Simulation summary

Compound & System & Method & Remark & Result \\
\hline
the aqueous cleavage of the Si-H bond of Si(SiH3)2(OH)-H (a cluster model of silicon) by acid hydrolysis with H3O⁺ & 3 further explicit waters, etchant at 1 mol/L, direct path with no adduct & PBE0-D3(BJ)/SMD//B3LYP-D4 & this method missed its lab check; the change with temperature is unreliable; probably too high, as the hydronium must stay beside the bond & per-bond log10 TST rate (rate in s⁻¹) for 1 M etchant at T = 80 °C -4.7; per-bond log10 TST rate (rate in s⁻¹) for 1 M etchant at T = 160 °C -3.1 \\
F⁻-mediated splitting of Si(OSiH3)(OH)2-OSiH3 (SiO2 model cluster) at its Si–O bond under aqueous conditions & extra explicit waters: 2, etchant: 1 M, mechanism: associative & LC-ωPBE-D3(BJ)/SMD//B3LYP-D4 & this method missed its lab check; the change with temperature is unreliable & per-bond log10 TST rate (rate in s⁻¹) for 1 M etchant at T = 80 °C 2.1 \\
aqueous PO(OH)2-OSi(OH)3 + HF reaction (P–O cleavage, cluster model of phosphosilicate glass) & extra explicit waters: 3, etchant: 1 M, mechanism: associative & r2SCAN-D4/SMD//B3LYP-D4 & this method missed its lab check & per-bond log10 TST rate (rate in s⁻¹) for 1 M etchant at T = 25 °C -6.9 \\
Al–N bond cleavage in Al(OH)2(H2O)-NHAl(OH)2(H2O) (a cluster model of AlN) by HF2⁻ in aqueous solution & with 3 extra explicit water molecules and 1 M etchant, route where the new group first attaches to the metal & ωB97M-V/C-PCM//B3LYP-D4 & this method missed its lab check; the change with temperature is unreliable; the metal has fewer neighbors than in many solids, so may react far more easily than its film; the metal may hold too few waters; ωB97M-V's barriers on metals are below measured ones; forms with a further bridge, which can be much lower, were left out & per-bond log10 TST rate (rate in s⁻¹) for 1 M etchant at T = 80 °C 8.0 \\
aqueous-phase oxidation of Ga(OH)2(H2O)-PH2 (a cluster representing GaP) at the Ga-P bond by the HO2⁻ ion & 3 extra explicit H2O, [etchant] = 1 M, multistep oxidation pathway & ωB97M-V/SMD//B3LYP-D4 & this method missed its lab check; the change with temperature is unreliable; probably too high, as this functional overestimates saddles with a long O-O bond; the metal has fewer neighbors than in many solids, so may react far more easily than its film; the metal may hold too few waters; ωB97M-V's barriers on metals are below measured ones & per-bond log10 TST rate (rate in s⁻¹) for 1 M etchant at T = 80 °C -3.5 \\
Si–O bond cleavage in Si(OSiH3)(OH)2-OSiH3 (a cluster model of SiO2) by H3PO4 in aqueous solution & 1 extra explicit H2O, 1 M etchant, associative mechanism & PBE0-D3(BJ)/SMD//B3LYP-D4 & this method missed its lab check; the change with temperature is unreliable & per-bond log10 TST rate (rate in s⁻¹) for 1 M etchant at T = 80 °C -0.3; per-bond log10 TST rate (rate in s⁻¹) for 1 M etchant at T = 160 °C 0.1 \\
acid hydrolysis of the Si–Ge bond in the SiGe cluster model SiH2(OH)-GeH3 by aqueous H3O⁺ & 3 extra explicit H2O, [etchant] = 1 M, direct route, no adduct & LC-ωPBE-D3(BJ)/SMD//B3LYP-D4 & this method missed its lab check; the change with temperature is unreliable; probably too high, as the hydronium must stay beside the bond; ωB97M-V's barriers for Ge and SiGe are far above those from measured etch rates & per-bond log10 TST rate (rate in s⁻¹) for 1 M etchant at T = 80 °C -10.8; per-bond log10 TST rate (rate in s⁻¹) for 1 M etchant at T = 160 °C -8.3 \\
water-driven breaking of the Si–O bond in Si(OH)3–OPO(OH)2 (model cluster for PSG) in aqueous solution, promoted by H3PO4 & extra explicit waters: 3, etchant: 1 M, mechanism: associative & ωB97M-V/C-PCM//B3LYP-D4 & this method missed its lab check; the change with temperature is unreliable & per-bond log10 TST rate (rate in s⁻¹) for 1 M etchant at T = 80 °C 4.0 \\
Ge–O bond cleavage in Ge(OH)3-OGe(OH)3 (a cluster model of GeO2) by HF in aqueous solution & extra explicit waters: 6, etchant: 1 M, mechanism: associative & LC-ωPBE-D3(BJ)/SMD//B3LYP-D4 & this method missed its lab check; the change with temperature is unreliable & per-bond log10 TST rate (rate in s⁻¹) for 1 M etchant at T = 80 °C 7.3 \\
aqueous Si-B bond cleavage of SiF3-BH3⁻ (boron-doped silicon cluster model) by OH⁻ & extra explicit waters: 3, etchant: 1 M, mechanism: associative & DLPNO-CCSD(T)/CBS//B3LYP-D4 plus ωB97M-V/SMD solvation & this method missed its lab check; the change with temperature is unreliable; continuum solvation is poor at so high a charge & per-bond log10 TST rate (rate in s⁻¹) for 1 M etchant at T = 80 °C -6.6 \\